At the PBEsol level, Sb at the Σ5 (210)/[001] symmetric tilt GB in body-centred cubic Mo (one solute atom per 0.89 nm²) (remark: only its sign in r2SCAN was checked against measurements) shows a free-surface minus interface segregation energy per solute atom (Rice-Wang, negative = embrittling), with the solute at its as-cleaved surface site of -1.86 eV.

At the r2SCAN level, Co segregant at the N-terminated Rh(111)/WC-type TaN(0001) coincidence interface (one solute atom per 1.00 nm², matched at 16:13 surface cells, rotated by 13.9°, TaN strained by 1.5% and 1.5%) (remark: this method missed its lab check; an idealized interface, with no sites tried inside the TaN; the host has moments that may be an artifact; the fracture surfaces are metastable) shows a change in Griffith work of interfacial separation per solute atom (Rice-Wang, negative if embrittling), solute on the TaN fracture surface of 0.15 eV and a W_sep(segregated) − W_sep(clean) per unit area, solute on the TaN fracture surface of 0.02 J m-2.

At the RPBE level, Ti replacing Co at the coincident-site interface formed by Si-terminated CoSi2(111) and Si-terminated 3C-SiC(111) (one solute atom per 1.10 nm², matched at 9:13 surface cells, rotated by 13.9°, SiC strained by 1.5% and 1.5%) (remark: the same calculation in r2SCAN missed its lab check; an idealized interface, with no sites tried inside the SiC; may depend strongly on the coverage; includes a transfer of charge that parted faces wouldn't have) shows a change in Griffith work of interfacial separation per solute atom (Rice-Wang, negative if embrittling), solute on the SiC fracture surface of 0.68 eV.

At the RPBE level, Zn at the Σ11 (332)[1-10] symmetric tilt grain boundary of fcc Cu (one solute atom per 1.20 nm²) (remark: only its sign in r2SCAN was checked against measurements) shows a Rice-Wang change in work of separation per solute atom, solute at its most stable site on either fracture surface (negative if embrittling) of -0.11 eV.

At the r2SCAN level, Nb substituting for Rh at the Σ5 (310)[001] symmetric tilt grain boundary in RhAl with the CsCl structure (one solute atom per 0.84 nm²) (remark: not checked against measurements) shows a Rice-Wang change in work of separation per solute atom, solute at its most stable site on either fracture surface (negative if embrittling) of 0.56 eV, a change in work of separation per area, solute in the most favourable surface site on either side of the fracture of 0.11 J m-2 and a fracture-surface segregation energy, lowest over the sites of both surfaces, relative to substitutional solute in bulk RhAl (negative = attractive) of -1.23 eV.

At the PBEsol level, Sb_Si at the coincidence-site interface between C54 TiSi2(001) and TiN(111) terminated by N (one solute atom per 1.38 nm², matched at 7:19 surface cells, rotated by 4.2°, TiN strained by -3.1% and -3.6%, with a the shortest axis and c the longest) (remark: the same calculation in r2SCAN missed its lab check; an idealized interface, with no sites tried inside the TiN; the conductor would break within itself first; the fracture surfaces are metastable) shows a change in Griffith work of interfacial separation per solute atom (Rice-Wang, negative if embrittling), solute on the TiSi2 fracture surface of -1.13 eV.

According to PBEsol, the Mn-doped coincidence interface between Ru(0001) and Ti(0001) (one solute atom per 1.01 nm², matched at 16:13 surface cells, rotated by 13.9°, Ti strained by 2.2% and 2.2%) (remark: the same calculation in r2SCAN missed its lab check; an idealized interface, with no sites tried inside the Ti; the conductor would break within itself first) has a Rice-Wang ΔW_sep per solute, solute retained on the cleaved Ti surface (< 0 embrittling) of 0.94 eV.

At the PBEsol level, Mn at the Ta-terminated Cu(111)/B1-TaN(111) coincidence interface (one solute atom per 0.72 nm², matched at 13:9 surface cells, rotated by 13.9°, TaN strained by -2.3% and -2.3%) (remark: the same calculation in r2SCAN missed its lab check; an idealized interface, with no sites tried inside the TaN; the partner has distorted; the conductor would break within itself first) shows a Rice-Wang ΔW_sep per solute, solute retained on the cleaved Cu surface (< 0 embrittling) of 0.14 eV.

At the r2SCAN level, Ti substituting for Mo at the coincidence interface of tetragonal MoSi2(110) with Ti-terminated TiN(111) (one solute atom per 0.71 nm², matched at 4:9 surface cells, rotated by 0.1°, TiN strained by 0.9% and 0.6%) (remark: this method missed its lab check; an idealized interface, with no sites tried inside the TiN; may not be fully relaxed; the conductor would break within itself first) shows a change in Griffith work of interfacial separation per solute atom (Rice-Wang, negative if embrittling), solute on the TiN fracture surface of 2.00 eV and a W_sep(segregated) − W_sep(clean) per unit area, solute on the TiN fracture surface of 0.45 J m-2.

At the RPBE level, Cu occupying an interfacial Si site in the coincidence-matched Si-terminated CoSi2(111)/Ti(0001) heterostructure (one solute atom per 0.86 nm², matched at 7:12 surface cells, rotated by 10.9°, Ti strained by -2.2% and -2.2%) (remark: the same calculation in r2SCAN missed its lab check; an idealized interface, with no sites tried inside the Ti; the partner has distorted; the interface was relaxed in a higher electronic state; the conductor would break within itself first) shows a Rice-Wang ΔW_sep per solute, solute retained on the cleaved Ti surface (< 0 embrittling) of -0.08 eV.

At the RPBE level, the Ta_Si substitutional defect at the Σ11 (113) symmetric [1-10]-tilt grain boundary in fluorite NiSi2 (one solute atom per 0.72 nm²) (remark: not checked against measurements; the cut leaves faces that lie above the crystal's plain ones) shows a free-surface minus interface segregation energy per solute atom (Rice-Wang, negative = embrittling), with the solute at its as-cleaved surface site of 2.09 eV.

According to PBEsol, Ru substituting for Cu at the coincidence interface of Al-terminated θ-CuAl2(001) with Ta-terminated WC-type TaN(0001) (one solute atom per 1.08 nm², matched at 3:15 surface cells, rotated by 15°, TaN strained by 0.1% and -3.7%) (remark: the same calculation in r2SCAN missed its lab check; an idealized interface, with no sites tried inside the TaN; the conductor would break within itself first; the fracture surfaces are metastable) has a change in Griffith work of interfacial separation per solute atom (Rice-Wang, negative if embrittling), solute on the CuAl2 fracture surface of -0.19 eV.

According to PBEsol, Ge at the (21-31) twin boundary in hcp Ru (one solute atom per 0.93 nm²) (remark: only its sign in r2SCAN was checked against measurements) has a free-surface minus interface segregation energy per solute atom (Rice-Wang, negative = embrittling), with the solute at its as-cleaved surface site of -1.33 eV.

At the PBEsol level, F at the Σ11 (113)[1-10] symmetric tilt grain boundary in fcc Al (one solute atom per 0.93 nm²) (remark: only its sign in r2SCAN was checked against measurements) shows a Rice-Wang change in work of separation per solute atom, solute at its most stable site on either fracture surface (negative if embrittling) of -1.48 eV.

According to RPBE, Co at the coincidence interface of Mo(110) with N-terminated TiN(111) (one solute atom per 0.98 nm², matched at 14:13 surface cells, rotated by 0.8°, TiN strained by 0.2% and -2.7%) (remark: the same calculation in r2SCAN missed its lab check; an idealized interface, with no sites tried inside the TiN; the fracture surfaces are metastable) has a change in Griffith work of interfacial separation per solute atom (Rice-Wang, negative if embrittling), solute on the TiN fracture surface of -0.85 eV.

At the PBEsol level, Ta substituting for Cu at the (211) twin boundary in θ-CuAl2 (one solute atom per 0.74 nm²) (remark: not checked against measurements; a lower, rearranged form isn't counted; may depend strongly on the coverage) shows a Rice-Wang change in work of separation per solute atom, solute at its most stable site on either fracture surface (negative if embrittling) of -0.17 eV.

At the PBEsol level, H at the Σ5 (310)/[001] symmetric tilt GB in body-centred cubic W (one solute atom per 0.79 nm²) (remark: only its sign in r2SCAN was checked against measurements) shows a Rice-Wang change in work of separation per solute atom, solute at its most stable site on either fracture surface (negative if embrittling) of -0.56 eV.

At the RPBE level, W substituting for Al at the coincidence interface of Al-terminated θ-CuAl2(001) with Ti(0001) (one solute atom per 1.08 nm², matched at 3:15 surface cells, rotated by 15°, Ti strained by 0.1% and -3.6%) (remark: the same calculation in r2SCAN missed its lab check; an idealized interface, with no sites tried inside the Ti; the partner has distorted; the interface was relaxed in a higher electronic state; the conductor would break within itself first; the fracture surfaces are metastable) shows a Rice-Wang ΔW_sep per solute, solute retained on the cleaved Ti surface (< 0 embrittling) of 2.16 eV.

At the r2SCAN level, Zr occupying an interfacial Si site in the coincidence-matched Si-terminated CoSi2(111)/Ta-terminated WC-type TaN(0001) heterostructure (one solute atom per 0.86 nm², matched at 7:12 surface cells, rotated by 10.9°, TaN strained by -2.2% and -2.2%) (remark: this method missed its lab check; an idealized interface, with no sites tried inside the TaN; the conductor would break within itself first) shows a change in Griffith work of interfacial separation per solute atom (Rice-Wang, negative if embrittling), solute on the TaN fracture surface of 2.36 eV and a W_sep(segregated) − W_sep(clean) per unit area, solute on the TaN fracture surface of 0.44 J m-2.

According to PBEsol, CoSi2(111)/bcc Ta(110) coincidence interface with Si-terminated CoSi2, Sb on a Si site (one solute atom per 1.22 nm², matched at 5:8 surface cells, rotated by 24.7°, Ta strained by 0.5% and -1.5%) (remark: the same calculation in r2SCAN missed its lab check; an idealized interface, with no sites tried inside the Ta; the conductor would break within itself first) has a change in Griffith work of interfacial separation per solute atom (Rice-Wang, negative if embrittling), solute on the CoSi2 fracture surface of -2.24 eV.

According to r2SCAN, Mo solute at the Σ3 (111)[1-10] STGB in fcc Ir (one solute atom per 0.77 nm²) (remark: only its sign was checked against measurements) has a Rice-Wang change in work of separation per solute atom, solute at its most stable site on either fracture surface (negative if embrittling) of -0.26 eV and a change in work of separation per area, solute in the most favourable surface site on either side of the fracture of -0.05 J m-2.